Simulation summary

ZnIn2S4, sheet; DFT (LDA) (remark: doubtful); vacuum work function: 6.70 eV
tetragonal WO<sub>3</sub> (P4/nmm), Pt dopant on a W site, sublattice concentration 1/8; DFT-r2SCAN; substitution energy: 9.93 eV
trigonal ordered Zr<sub>0.5</sub>Ti<sub>0.5</sub>As (P-3m1), (11-20) slab, film 9.2 angstroms in thickness; DFT-HSE06; theoretical band gap: 0.00 eV
cubic CoMn<sub>3</sub> (Fm-3m), (110) slab, film 4.0 angstroms in thickness; DFT-PBEsol (remark: doubtful); theoretical band gap: 0.00 eV
monoclinic Ti<sub>3</sub>Se<sub>4</sub> (C2/m), (010) slab, film 3.5 angstroms in thickness; optB88-vdW (remark: doubtful: it includes the strain energy of another functional's geometry); surface energy: 0.63 J/m^2
cubic Al<sub>7</sub>Cu (Fm-3m); SG4; electronic DOS in a window of about ±0.4 eV centered on the Fermi energy: 0.373 states/eV per atom
orthorhombic SiO<sub>2</sub> (Ibam), H dopant on an O site (site 1 of 2), sublattice concentration 1/36; DFT-HSE06; theoretical largest eigenvalue gap in the neighborhood of the Fermi level: 3.696 eV; theoretical electronic gap between occupied and empty levels: 2.804 eV; M<sub>tot</sub> per cell: 1 μ_B; largest local spin magnetic moment μ<sub>spin</sub>: 0.135 μ_B [measured: undoped SiO2 (amorphous): band gap = 8.9 eV (approximate)]
Hf4C3O (Cmmm), neutral C interstitial, 32-atom cell; r2SCAN+SOC; electronic DOS in a window of about ±0.4 eV centered on the Fermi energy: 0.206 states/eV per atom
orthorhombic AlIn<sub>3</sub>P<sub>2</sub>Sb<sub>2</sub> (Fmm2), neutral Sb vacancy, 32-atom supercell; optB88-vdW (remark: doubtful: the moment doesn't fit the electron count, so bands are partly filled on this k-mesh); M<sub>tot</sub> per cell: 0.671 μ_B; largest local spin magnetic moment μ<sub>spin</sub>: 0.222 μ_B
L21 AlCu<sub>2</sub>Sc, (110) slab, film 8.7 angstroms in thickness; LDA (VWN); electronic DOS in a window of about ±0.2 eV centered on the Fermi energy: 0.578 states/eV per atom
BaIrAs2 (Cmcm), (001) surface, 6.8 Å film; r2SCAN+D3(BJ); surface energy: 0.95 J/m^2
triclinic Al<sub>9</sub>CuNiPt<sub>4</sub> (P1), neutral Pt vacancy (site 4 of 4), 45-atom supercell; optB88-vdW; electronic DOS in a window of about ±0.4 eV centered on the Fermi energy: 0.442 states/eV per atom
orthorhombic Hf<sub>3</sub>SiN (Cmcm), (110) slab, film 12.9 angstroms in thickness; v2-sregTM; vacuum work function: 3.82 eV
trigonal PbLaCsF<sub>6</sub> (P3), neutral native F interstitial, 27-atom supercell; MS-PBEl; M<sub>tot</sub> per cell: 1.001 μ_B; largest local spin magnetic moment μ<sub>spin</sub>: 0.328 μ_B
tetragonal ordered Mg<sub>2.5</sub>Zn<sub>0.5</sub>Cu<sub>2</sub> (P4/mmm), (101) slab, film 9.2 angstroms in thickness; DFT-r2SCAN; vacuum work function: 3.85 eV
orthorhombic Al<sub>3</sub>CuInMg<sub>2</sub>Ge<sub>2</sub> (Amm2); DFT-HSE06; V/N: 18.2 Å3/atom